tetragonal AgPd2W [No. 123] (+0.75% equibiaxial strain in (001)) was studied in DFT-r2SCAN, where its DOS within ~0.2 eV of EF equals 0.446 states/eV per atom, its avg. Fermi velocity vF equals 5.779 10⁵ m/s, its E_strain equals 1.508 meV/atom and its mean biaxial stress (tension positive) equals 2.230 GPa.

Within vdW-DF2, cubic Cu4InSn [No. 216] (fixed InNbCu4 cell) is found to have a DOS within ~0.2 eV of EF of 0.213 states/eV per atom.

tetragonal Au2Cu2SbSn [No. 107] (+1% equibiaxial strain in (001)) was studied in DFT-PBEsol, where its DOS within ~0.2 eV of EF equals 0.299 states/eV per atom and its mean biaxial stress (tension positive) equals 0.809 GPa.

Within DFT (LDA), A15 Cr3Pt is found to have a DOS within ~0.2 eV of EF of 1.505 states/eV per atom.

Within DFT-PBEsol, cubic CuSi [No. 221] is found to have a DOS within ~0.2 eV of EF of 0.393 states/eV per atom and an avg. Fermi velocity vF of 11.93 10⁵ m/s.

hexagonal In3Zr4 [No. 191] was studied in HSE03, where its DOS within ~0.2 eV of EF equals 0.358 states/eV per atom, its GH equals 76.35 GPa, its Young's modulus E in the Hill approximation equals 183.9 GPa, its elastic stiffness constant C11 equals 212.4 GPa, its elastic stiffness constant C12 equals 50.60 GPa and its elastic stiffness constant C13 equals 52.15 GPa.

Within DFT-r2SCAN, orthorhombic CHfNbSi [No. 31] is found to have a DOS within ~0.2 eV of EF of 0.465 states/eV per atom.

tetragonal Al2WZn [No. 119] (-1% equibiaxial strain in (001)) was studied in r2SCAN+rVV10, where its DOS within ~0.2 eV of EF equals 0.123 states/eV per atom, its E_strain equals 3.564 meV/atom and its mean biaxial stress (tension positive) equals -4.045 GPa.

Within HSE12+SOC, tetragonal Al4Ir5Ta [No. 123] is found to have a DOS within ~0.2 eV of EF of 0.154 states/eV per atom.

Within DFT-r2SCAN, hexagonal Cu3Ge2Sc3Si [No. 189] is found to have a DOS within ~0.2 eV of EF of 0.155 states/eV per atom.

tetragonal Ag5InSr [No. 119] was studied in SCAN, where its DOS within ~0.2 eV of EF equals 0.355 states/eV per atom.

orthorhombic NbO4Ru [No. 65] was studied in AM05, where its DOS within ~0.2 eV of EF equals 0.708 states/eV per atom.

Within DFT-r2SCAN, tetragonal PPt3Y [No. 107] is found to have a DOS within ~0.2 eV of EF of 0.358 states/eV per atom, a direction-averaged Drude plasma frequency of 3.954 eV, an intraband plasma energy for polarisation parallel to the basal plane of 3.965 eV, a c-axis Drude plasma frequency of 3.934 eV, a ρ × λ (directional average) of 17.63 10⁻¹⁶ Ω m² and an ab-plane ρ × λ of 16.43 10⁻¹⁶ Ω m².

Within DFT (LDA), tetragonal GaHfIr2 [No. 139] (-0.8% equibiaxial strain in (001)) is found to have a DOS within ~0.2 eV of EF of 0.245 states/eV per atom, an avg. Fermi velocity vF of 8.572 10⁵ m/s, an E_strain of 2.239 meV/atom and a mean biaxial stress (tension positive) of -2.622 GPa.

tetragonal CaGe2IrRu [No. 119] was studied in DFT-r2SCAN, where its DOS within ~0.2 eV of EF equals 0.458 states/eV per atom.

HfMoSi2C4 [P3m1] (+2% biaxial strain in the (0001) plane) was studied in HSE03 (remark: doubtful: the average over energy may be far from the value at the Fermi level itself, and can even change the other way), where its DOS within ~0.2 eV of EF equals 0.275 states/eV per atom.

cubic Cu7Te [No. 225] (fixed Pd7Te cell) was studied in DFT-r2SCAN, where its DOS within ~0.2 eV of EF equals 0.371 states/eV per atom.

Within r2SCAN+D3(BJ)-ATM+SOC, hexagonal AlN2V4Zn [No. 187] is found to have a DOS within ~0.2 eV of EF of 0.598 states/eV per atom.

Cu2SnSb [R3m] was studied in DFT (LDA), where its DOS within ~0.2 eV of EF equals 0.418 states/eV per atom and its avg. Fermi velocity vF equals 9.350 10⁵ m/s.

Within WC, tetragonal GeTaV [No. 129] is found to have a DOS within ~0.2 eV of EF of 0.599 states/eV per atom.

Within DFT-PBEsol, ZrAuHg4 [P6/mmm] is found to have a DOS within ~0.2 eV of EF of 0.478 states/eV per atom, an elastic stiffness constant C11 of 155.9 GPa, an elastic stiffness constant C12 of 115.1 GPa, an elastic stiffness constant C13 of 61.66 GPa, an elastic stiffness constant C33 of 163.4 GPa and an elastic stiffness constant C44 of -5.67 GPa.

cubic Cu3NZn [No. 221] was studied in DFT-PBEsol, where its DOS within ~0.2 eV of EF equals 0.435 states/eV per atom, its GH equals 38.63 GPa, its Young's modulus E in the Hill approximation equals 106.6 GPa, its elastic stiffness constant C11 equals 217.0 GPa, its elastic stiffness constant C12 equals 113.7 GPa and its elastic stiffness constant C44 equals 31.76 GPa.

Within vdW-DF3-opt2, rhombohedral Mo2Ti3 [No. 166] is found to have a DOS within ~0.2 eV of EF of 1.291 states/eV per atom.

Cu3Au-type Ir3V (pressurized to 6 GPa) was studied in DFT-r2SCAN, where its DOS within ~0.2 eV of EF equals 0.471 states/eV per atom and its avg. Fermi velocity vF equals 5.304 10⁵ m/s.

Within r2SCAN+rVV10, fluorite-type CoSi2 (+1% equibiaxial strain in (110)) is found to have a DOS within ~0.2 eV of EF of 0.327 states/eV per atom, an avg. Fermi velocity vF of 7.735 10⁵ m/s, a direction-averaged Drude plasma frequency of 6.518 eV, a ρ × λ (directional average) of 9.364 10⁻¹⁶ Ω m², an E_strain of 2.597 meV/atom and a mean biaxial stress (tension positive) of 3.218 GPa. When unstrained CoSi2 (Fm-3m) is measured, the plasma energy is 5.8 eV (optical).

Within HISS, Ag3CuIn2 [Pm] is found to have a DOS within ~0.2 eV of EF of 0.219 states/eV per atom.

monoclinic CN2Ru2Ti [No. 8] (fixed TiMo2CN2 cell) was studied in DFT-PBEsol, where its DOS within ~0.2 eV of EF equals 0.508 states/eV per atom, its direction-averaged Drude plasma frequency equals 4.051 eV and its ρ × λ (directional average) equals 11.84 10⁻¹⁶ Ω m².

monoclinic Ge2Si2TaV [No. 12] was studied in DFT-HSE06, where its DOS within ~0.2 eV of EF equals 0.271 states/eV per atom.

Within mBEEF, tetragonal SbScZn2 [No. 139] (fixed ScAu2Sb cell) is found to have a DOS within ~0.2 eV of EF of 0.667 states/eV per atom and an avg. Fermi velocity vF of 5.858 10⁵ m/s.

TiTaSi2 [Pmc21] was studied in vdW-DF3-opt1, where its DOS within ~0.2 eV of EF equals 0.533 states/eV per atom.

Within DFT-r2SCAN, orthorhombic Mo5Ta [No. 65] (+2% equibiaxial strain in (001)) is found to have a DOS within ~0.2 eV of EF of 0.491 states/eV per atom and a mean biaxial stress (tension positive) of 7.644 GPa.

tetragonal Cu2HgIr [No. 123] (fixed Cu2IrZn cell) was studied in AM05, where its DOS within ~0.2 eV of EF equals 0.493 states/eV per atom and its avg. Fermi velocity vF equals 5.074 10⁵ m/s.